First-principles data

In4N3P (P3m1), neutral In vacancy (site 4 of 4), 32-atom cell / r2SCAN / mean outward NN displacement Δr around the defect 0.263 angstrom / largest host-atom relaxation distance 0.621 angstrom
InGa3PAs3 (#160), neutral Ga vacancy defect (Vac_Ga) (site 2 of 3), 32-atom cell / r2SCAN / mean outward NN displacement Δr around the defect -0.066 angstrom / largest host-atom relaxation distance 0.258 angstrom
HfZr6N7 (#12), neutral Hf antisite on the Zr site (Hf_Zr) (site 3 of 3), 28-atom cell / r2SCAN / mean outward NN displacement Δr around the defect -0.039 angstrom / largest host-atom relaxation distance 0.043 angstrom
Zr4InGe (#124), neutral Ge vacancy defect (Vac_Ge), 24-atom cell / r2SCAN / mean outward NN displacement Δr around the defect -0.012 angstrom / largest host-atom relaxation distance 0.063 angstrom
Mg3Sn5O8 (Pm), neutral O vacancy (site 4 of 8), 32-atom cell / r²SCAN+D3(BJ) / mean outward NN displacement Δr around the defect -0.109 angstrom / largest host-atom relaxation distance 0.458 angstrom
Sr2BeP2 (Cmc21), neutral P-on-Be antisite, 30-atom cell / r2SCAN / mean outward NN displacement Δr around the defect 0.215 angstrom / largest host-atom relaxation distance 0.401 angstrom
YbCu4Al8 (Immm), neutral Al vacancy (14-fold site), 26-atom cell / r2SCAN / mean outward NN displacement Δr around the defect -0.020 angstrom / largest host-atom relaxation distance 0.077 angstrom
ScCo4Al3 (P4/mmm), neutral Al vacancy (site 3 of 3), 32-atom cell / r2SCAN / mean outward NN displacement Δr around the defect -0.017 angstrom / largest host-atom relaxation distance 0.045 angstrom
Mo4SeTe7 (#8), neutral Mo vacancy defect (Vac_Mo) (site 4 of 4), 24-atom cell / r²SCAN+rVV10 / mean outward NN displacement Δr around the defect -0.031 angstrom / largest host-atom relaxation distance 0.444 angstrom
KLaGeS4 (#4), neutral Ge antisite on the S site (Ge_S) (site 3 of 4), 28-atom cell / r2SCAN / mean outward NN displacement Δr around the defect -0.279 angstrom / largest host-atom relaxation distance 0.482 angstrom
Y4AsPSe2 (#10), neutral P vacancy defect (Vac_P), 32-atom cell / r2SCAN / mean outward NN displacement Δr around the defect 0.084 angstrom / largest host-atom relaxation distance 0.093 angstrom
MnRu5Al4 (P4/mmm), neutral Mn-on-Al antisite (site 2 of 2), 40-atom cell / r2SCAN / mean outward NN displacement Δr around the defect -0.004 angstrom / largest host-atom relaxation distance 0.030 angstrom
Pd6AuIn8 (R-3), neutral Pd vacancy, 30-atom cell / r2SCAN / mean outward NN displacement Δr around the defect -0.045 angstrom / largest host-atom relaxation distance 0.182 angstrom
Ba2CrO3F (#129), neutral Ba vacancy defect (Vac_Ba) (next to 9 O), 28-atom cell / r2SCAN / mean outward NN displacement Δr around the defect 0.030 angstrom / largest host-atom relaxation distance 0.127 angstrom
VRu2Ga (#225), neutral Ga antisite on the vanadium site (Ga_V), 32-atom cell / r2SCAN / mean outward NN displacement Δr around the defect 0.019 angstrom / largest host-atom relaxation distance 0.019 angstrom
HfZr2TaN4 (#156), neutral Zr vacancy defect (Vac_Zr) (site 2 of 2), 32-atom cell / r2SCAN / mean outward NN displacement Δr around the defect 0.084 angstrom / largest host-atom relaxation distance 0.085 angstrom
GdCo4B (#191), neutral Co vacancy defect (Vac_Co) (6-fold site), 36-atom cell / PBEsol / mean outward NN displacement Δr around the defect 0.002 angstrom / largest host-atom relaxation distance 0.249 angstrom
CrCo2Ge (#225), neutral Co vacancy defect (Vac_Co), 32-atom cell / r2SCAN / mean outward NN displacement Δr around the defect -0.099 angstrom / largest host-atom relaxation distance 0.141 angstrom
Sc4As3S (#65), neutral S vacancy defect (Vac_S), 32-atom cell / r2SCAN / mean outward NN displacement Δr around the defect 0.060 angstrom / largest host-atom relaxation distance 0.064 angstrom
CuInSn2 (#123), neutral Sn antisite on the Cu site (Sn_Cu), 32-atom cell / r2SCAN / mean outward NN displacement Δr around the defect 0.149 angstrom / largest host-atom relaxation distance 0.232 angstrom
Ba8RhAu4 (#166), neutral Ba vacancy defect (Vac_Ba) (3-fold site), 26-atom cell / r2SCAN / mean outward NN displacement Δr around the defect -0.113 angstrom / largest host-atom relaxation distance 0.134 angstrom
Ti6NiAl2 (P-62m), neutral Ti vacancy (14-fold site), 27-atom cell / r2SCAN (remark: doubtful: the result may have an error that comes from the set-up or the analysis) / mean outward NN displacement Δr around the defect -0.122 angstrom
GaAl5P3As3 (#6), neutral Al vacancy defect (Vac_Al) (site 2 of 5), 24-atom cell / r2SCAN / mean outward NN displacement Δr around the defect -0.023 angstrom / largest host-atom relaxation distance 0.067 angstrom
Na2PbMnBr6 (#146), neutral Br vacancy defect (Vac_Br) (site 2 of 2), 30-atom cell / r2SCAN / mean outward NN displacement Δr around the defect -0.037 angstrom / largest host-atom relaxation distance 0.505 angstrom